At the GGA-PBEsol level, Pt substituting for Sc (site 3 of 3) in B-type Sc2O3 in C2/m (1 in 12) shows a computed HOMO-LUMO energy gap ΔEHL of 0.476 eV.
According to HSE, Ti-site Cu (Cu_Ti) in cubic TiS₂ in Fd-3m, no. 227 (12.5% Cu) has a computed HOMO-LUMO energy gap ΔEHL of 0.000 eV.